crystal  symmetry  functional  result
CaNiNb₂N₄  Cmcm, orthorhombic  r2SCAN meta-GGA  unsigned quadrupole coupling constant (QCC) of Ni 9.92 MHz; highest NQR transition frequency for Ni 5.23 MHz; main component Vzz of the EFG tensor at Nb -3.23 ×10²¹ V/m²; electric field gradient asymmetry η at the niobium nucleus 0.53; unsigned quadrupole coupling constant (QCC) of Nb 25.0 MHz; highest NQR transition frequency for Nb 4.07 MHz
ScNiPdSi3  I4/mmm  r2SCAN meta-GGA  unsigned quadrupole coupling constant (QCC) of Ni 12.8 MHz; highest NQR transition frequency for Ni 6.42 MHz; main component Vzz of the EFG tensor at Pd -1.14 ×10²¹ V/m²; electric field gradient asymmetry η at the palladium nucleus 0.00; unsigned quadrupole coupling constant (QCC) of Pd 18.2 MHz; highest NQR transition frequency for Pd 5.45 MHz
Zn₁₂InAl₆  R-3m, rhombohedral  r2SCAN meta-GGA  unsigned quadrupole coupling constant (QCC) of Al 2.29 MHz; highest NQR transition frequency for Al 0.616 MHz
C₁₃H₈CuF₃N₂Se  C2/m, monoclinic  r2SCAN+rVV10  unsigned quadrupole coupling constant (QCC) of Cu 15.5 MHz; highest NQR transition frequency for Cu 7.80 MHz; main component Vzz of the EFG tensor at Se 53.9 ×10²¹ V/m²; electric field gradient asymmetry η at the selenium nucleus 0.34
Ti₂Cu₃Si  P6₃/mmc, hexagonal  r2SCAN meta-GGA  unsigned quadrupole coupling constant (QCC) of Cu 9.82 MHz; highest NQR transition frequency for Cu 4.93 MHz; main component Vzz of the EFG tensor at Si 0.47 ×10²¹ V/m²; electric field gradient asymmetry η at the silicon nucleus 0.00
C18H11ClN2S  P-1  r2SCAN+rVV10  unsigned quadrupole coupling constant (QCC) of Cl 67.4 MHz; highest NQR transition frequency for Cl 33.8 MHz
Sr₂MgAg₃In₄  P-4m2, tetragonal  r2SCAN meta-GGA  unsigned quadrupole coupling constant (QCC) of Mg 3.06 MHz; highest NQR transition frequency for Mg 0.919 MHz
alpha-FASnI3  Amm2, orthorhombic  r2SCAN meta-GGA  unsigned quadrupole coupling constant (QCC) of N 3.25 MHz; highest NQR transition frequency for N 2.62 MHz